Calculated properties

* WPt2Se3Te3 in Cm, No. 8, at 4 GPa: HISS calculated band gap 0.0 eV